Calculated properties

Q: What does dielectric-dependent range-separated hybrid r2SCAN give for free-standing 1T-HfSe2 monolayer with W at the Hf site (remark: such values missed their lab check)?
A: The (+/0) donor level above the valence band is 0.50 eV, the (+/0) donor level below the conduction band is 1.56 eV, the vacuum-referenced (+1/0) charge transition level is -5.99 eV, the (0/-) acceptor level above the valence band is 0.98 eV, the (0/-) acceptor level below the conduction band is 1.07 eV and the vacuum-referenced (0/-1) charge transition level is -5.51 eV.

Q: What does r2SCAN-D4//ωB97X-D3(BJ) give for the gas-phase dissociative ionization e⁻ + ZnEtF → ZnEt⁺ + F + 2 e⁻ (remark: not checked against measurements)?
A: The minimum energy thermochemically required for the reaction at 0 K is 12.53 eV.

Q: What does ωB97M-V//r2SCAN+rVV10 give for the reaction AlCl* + F* + HCl(g) → AlCl2* + HF(g) at a top Al atom (originally bonded to 4 F and 2 O) on AlOF (amorphous) (rebuilt surface geometry, in-plane cell area 1.39 nm²) (remark: not checked against measurements; a state may be metastable; one site of one small amorphous model)?
A: The ΔE_rxn for the ligand-uptake step is 0.40 eV.

Q: What does PBE0-D3(BJ)//ωB97X-D3(BJ) give for the gas-phase dissociation CrO2HEt → CrO2Et + H (remark: not checked against measurements; the double hybrid and the other functionals disagree)?
A: The BDE at 0 K is 2.02 eV.

Task: estimate the HSE06-D3(BJ)//r2SCAN+rVV10 result for the reaction O-H* + Hf(NO3)4 → O-Hf(NO3)3* + HNO3 on amorphous TiO2 with 4.1 OH per nm² (1.46 nm² cell) (remark: r2SCAN+rVV10 missed its lab check on barriers; one patch of a glass that a learned potential made).
Answer: energy barrier with respect to the adsorbed state 0.74 eV and transition-state level, with the zero of energy at the separated reactants -0.99 eV

Task: estimate the B2GP-PLYP-D3(BJ)//ωB97X-D3(BJ) result for the gas-phase dissociative ionization e⁻ + Zr(OEt) → Zr⁺ + OEt + 2 e⁻ (remark: not checked against measurements; spin-contaminated; an atom's spin-orbit lowering may be too small; a structure keeps a stray imaginary mode).
Answer: minimum energy thermochemically required for the reaction at 0 K 11.35 eV

Task: estimate the PBEsol (partly with r2SCAN force constants) + T-matrix and Boltzmann transport result for a vacancy on As's site in zinc-blende GaAs (F-43m) (N_defect = 1e20 cm^-3, charge state +3, free-carrier scattering omitted) (remark: the same calculation in r2SCAN missed its lab check on dopants that give free carriers; the defect's scattering is probably a little low; a lower structure may have been missed; this charge state may not be the stable one).
Answer: phononic thermal conductivity k_ph at 200 K 18.2 W/m·K, phononic thermal conductivity k_ph at 400 K 11.4 W/m·K and phononic thermal conductivity k_ph at 600 K 8.47 W/m·K

Task: estimate the HSE06 hybrid DFT result for Hf adatom on free-standing monolayer 2H-MoSe2 (remark: the same atoms are lower as another defect; such sites, shapes and spins missed their lab check).
Answer: nearest-neighbor Hf–Se distance in charge state -1 2.42 Å, height of the Hf atom above the outermost atomic plane (q = -1) 0.84 Å and Q_B(Hf) at q = -1 1.43 e